Calculated properties

amorphous indium gallium zinc oxide with an atomic ratio of In:Ga:Zn = 1:2:1, O atom (of those within 4 Å) whose 1s level changes most at an O vacancy holding one H (charge +1); LAK on r2SCAN geometries (remark: such values missed their lab check; a learned potential made the glass; some sites include a lasting rearrangement of the glass); mean absolute ¹⁷O NQCC (C_Q) of 24 oxygen sites: 4.30 MHz; smallest magnitude of C_Q = e²qQ/h for ¹⁷O among 24 sites: 1.69 MHz; 24-site maximum of the magnitude of C_Q = eQV_zz/h for O-17: 6.35 MHz; 1σ variation over 24 sites in the unsigned ¹⁷O NMR quadrupolar coupling C_Q: 1.50 MHz; ¹⁷O C_Q magnitude (mean of the 5 sites with 2 Ga and 1 Zn neighbors): 5.11 MHz; ¹⁷O C_Q magnitude (mean of the 3 sites with 2 In and 1 Ga neighbors): 5.31 MHz
amorphous InGaZnO<sub>4</sub> with a low mass density of 5.24 g cm⁻³, O atom (of those within 4 Å) whose 1s level changes most at an O vacancy (charge +2); r²SCAN (remark: such values missed their lab check; a learned potential made the glass; some sites aren't minima in HSE06; most sites include a lasting rearrangement of the glass); ¹⁷O C_Q magnitude (mean of the 4 sites with 2 In and 1 Zn neighbors): 4.71 MHz
amorphous indium gallium zinc oxide with an atomic ratio of In:Ga:Zn = 1:1:2, hydroxyl's O at interstitial H (charge +1); LAK on r2SCAN geometries (remark: such values missed their lab check; a learned potential made the glass; some sites include a lasting rearrangement of the glass); mean absolute ¹⁷O NQCC (C_Q) of 34 oxygen sites: 5.70 MHz; smallest magnitude of C_Q = e²qQ/h for ¹⁷O among 34 sites: 3.02 MHz; 34-site maximum of the magnitude of C_Q = eQV_zz/h for O-17: 7.35 MHz; 1σ variation over 34 sites in the unsigned ¹⁷O NMR quadrupolar coupling C_Q: 1.12 MHz; ¹⁷O C_Q magnitude (mean of the 7 sites with 2 In and 1 Zn neighbors): 5.71 MHz
amorphous Ga-Zn oxide (Ga:Zn = 1:2), O atom (of those within 4 Å) whose 1s level changes most at an O vacancy (charge 0); r²SCAN (remark: such values missed their lab check; a learned potential made the glass; some sites include a lasting rearrangement of the glass); mean absolute ¹⁷O NQCC (C_Q) of 28 oxygen sites: 3.60 MHz; smallest magnitude of C_Q = e²qQ/h for ¹⁷O among 28 sites: 1.29 MHz; 28-site maximum of the magnitude of C_Q = eQV_zz/h for O-17: 5.95 MHz; 1σ variation over 28 sites in the unsigned ¹⁷O NMR quadrupolar coupling C_Q: 1.24 MHz; ¹⁷O C_Q magnitude (mean of the 6 sites with 2 Ga and 1 Zn neighbors): 4.72 MHz; ¹⁷O C_Q magnitude (mean of the 5 sites with 1 Ga and 2 Zn neighbors): 4.42 MHz
amorphous indium gallium zinc oxide with an atomic ratio of In:Ga:Zn = 2:2:1, hydroxyl's O at interstitial H (charge +1); r²SCAN (remark: such values missed their lab check; a learned potential made the glass; some sites include a lasting rearrangement of the glass); mean absolute ¹⁷O NQCC (C_Q) of 33 oxygen sites: 5.52 MHz; smallest magnitude of C_Q = e²qQ/h for ¹⁷O among 33 sites: 2.76 MHz; 33-site maximum of the magnitude of C_Q = eQV_zz/h for O-17: 7.32 MHz; 1σ variation over 33 sites in the unsigned ¹⁷O NMR quadrupolar coupling C_Q: 0.94 MHz
amorphous indium gallium zinc oxide with an atomic ratio of In:Ga:Zn = 1:1:4, hydroxyl's O at interstitial H (charge +1); LAK on r2SCAN geometries (remark: such values missed their lab check; a learned potential made the glass; most sites include a lasting rearrangement of the glass); magnitude of the ¹⁷O quadrupole coupling constant C_Q (e²qQ/h), mean of 5 sites bonded to 3 Zn: 5.59 MHz
amorphous indium gallium zinc oxide with an atomic ratio of In:Ga:Zn = 1:3:6, O atom (of those within 4 Å) whose 1s level changes most at an O vacancy (charge +2); r²SCAN (remark: such values missed their lab check; a learned potential made the glass; some sites aren't minima in HSE06; most sites include a lasting rearrangement of the glass); ¹⁷O C_Q magnitude (mean of the 3 sites with 1 Ga and 2 Zn neighbors): 4.35 MHz; ¹⁷O C_Q magnitude (mean of the 6 sites with 1 Ga and 3 Zn neighbors): 2.52 MHz; size of the quadrupole coupling C_Q of ¹⁷O, mean over the 4 sites where it's bonded to 1 In, 1 Ga and 1 Zn: 4.68 MHz; size of the quadrupole coupling C_Q of ¹⁷O, mean over the 7 sites where it's bonded to 1 In, 1 Ga and 2 Zn: 2.61 MHz; ¹⁷O C_Q magnitude (mean of the 3 sites with 1 In and 3 Zn neighbors): 2.15 MHz; magnitude of the ¹⁷O quadrupole coupling constant C_Q (e²qQ/h), mean of 3 sites bonded to 4 Zn: 2.50 MHz
amorphous oxide of In and Zn in the atomic ratio 2:1, O atom (of those within 4 Å) whose 1s level changes most at interstitial H (charge -1); HSE06 on r2SCAN geometries (remark: such values missed their lab check; a learned potential made the glass; some sites may ionize in a larger cell; some sites aren't minima in HSE06; some sites include a lasting rearrangement of the glass; most sites probably have a lower form); magnitude of the ¹⁷O quadrupole coupling constant C_Q (e²qQ/h), mean of 6 sites bonded to 3 In: 4.75 MHz; ¹⁷O C_Q magnitude (mean of the 10 sites with 3 In and 1 Zn neighbors): 2.77 MHz; magnitude of the ¹⁷O quadrupole coupling constant C_Q (e²qQ/h), mean of 4 sites bonded to 4 In: 3.17 MHz; ¹⁷O C_Q magnitude (mean of the 3 sites with 1 In and 2 Zn neighbors): 4.44 MHz
amorphous indium gallium zinc oxide with an atomic ratio of In:Ga:Zn = 2:1:3, O atom (of those within 4 Å) whose 1s level changes most at interstitial H (charge -1); HSE06 on r2SCAN geometries (remark: such values missed their lab check; a learned potential made the glass; some sites aren't minima in HSE06; some sites include a lasting rearrangement of the glass; most sites probably have a lower form); mean absolute ¹⁷O NQCC (C_Q) of 28 oxygen sites: 3.86 MHz; smallest magnitude of C_Q = e²qQ/h for ¹⁷O among 28 sites: 1.00 MHz; 28-site maximum of the magnitude of C_Q = eQV_zz/h for O-17: 6.08 MHz; 1σ variation over 28 sites in the unsigned ¹⁷O NMR quadrupolar coupling C_Q: 1.28 MHz; ¹⁷O C_Q magnitude (mean of the 3 sites with 1 Ga and 3 Zn neighbors): 3.02 MHz; ¹⁷O C_Q magnitude (mean of the 3 sites with 2 In and 1 Ga neighbors): 4.98 MHz
amorphous indium gallium zinc oxide with an atomic ratio of In:Ga:Zn = 2:1:1, O atom (of those within 4 Å) whose 1s level changes most at an O vacancy holding two H (charge 0); r²SCAN (remark: such values missed their lab check; a learned potential made the glass; some sites include a lasting rearrangement of the glass); mean absolute ¹⁷O NQCC (C_Q) of 8 oxygen sites: 2.66 MHz; smallest magnitude of C_Q = e²qQ/h for ¹⁷O among 8 sites: 1.51 MHz; 8-site maximum of the magnitude of C_Q = eQV_zz/h for O-17: 4.50 MHz; 1σ variation over 8 sites in the unsigned ¹⁷O NMR quadrupolar coupling C_Q: 0.96 MHz
amorphous indium gallium zinc oxide with an atomic ratio of In:Ga:Zn = 1:3:2, O atom (of those within 4 Å) whose 1s level changes most at an O vacancy holding two H (charge 0); HSE06 on r2SCAN geometries (remark: such values missed their lab check; a learned potential made the glass; some sites aren't minima in HSE06; some sites include a lasting rearrangement of the glass); mean absolute ¹⁷O NQCC (C_Q) of 8 oxygen sites: 4.36 MHz; smallest magnitude of C_Q = e²qQ/h for ¹⁷O among 8 sites: 2.78 MHz; 8-site maximum of the magnitude of C_Q = eQV_zz/h for O-17: 5.61 MHz; 1σ variation over 8 sites in the unsigned ¹⁷O NMR quadrupolar coupling C_Q: 1.05 MHz
amorphous In-Ga-Zn oxide (In:Ga:Zn = 2:1:2), O atom (of those within 4 Å) whose 1s level changes most at an O vacancy holding two H (charge 0); LAK on r2SCAN geometries (remark: such values missed their lab check; a learned potential made the glass; some sites include a lasting rearrangement of the glass); mean absolute ¹⁷O NQCC (C_Q) of 7 oxygen sites: 2.80 MHz; smallest magnitude of C_Q = e²qQ/h for ¹⁷O among 7 sites: 2.14 MHz; 7-site maximum of the magnitude of C_Q = eQV_zz/h for O-17: 3.33 MHz; 1σ variation over 7 sites in the unsigned ¹⁷O NMR quadrupolar coupling C_Q: 0.42 MHz
amorphous Ga-Zn oxide (Ga:Zn = 5:1), O atom (of those within 4 Å) whose 1s level changes most at an O vacancy holding one H (charge -1; with two electrons trapped on metals); r²SCAN (remark: such values missed their lab check; a learned potential made the glass; some sites include a lasting rearrangement of the glass); magnitude of the ¹⁷O quadrupole coupling constant C_Q (e²qQ/h), mean of 15 sites bonded to 3 Ga: 5.07 MHz
amorphous indium gallium zinc oxide with an atomic ratio of In:Ga:Zn = 5:1:3, O atom (of those within 4 Å) whose 1s level changes most at an O vacancy (charge +2); HSE06 on r2SCAN geometries (remark: such values missed their lab check; a learned potential made the glass; some sites aren't minima in HSE06; some sites include a lasting rearrangement of the glass); mean absolute ¹⁷O NQCC (C_Q) of 27 oxygen sites: 3.40 MHz; smallest magnitude of C_Q = e²qQ/h for ¹⁷O among 27 sites: 1.56 MHz; 27-site maximum of the magnitude of C_Q = eQV_zz/h for O-17: 6.32 MHz; 1σ variation over 27 sites in the unsigned ¹⁷O NMR quadrupolar coupling C_Q: 1.48 MHz; ¹⁷O C_Q magnitude (mean of the 6 sites with 2 In and 2 Zn neighbors): 2.66 MHz; ¹⁷O C_Q magnitude (mean of the 5 sites with 3 In and 1 Zn neighbors): 2.11 MHz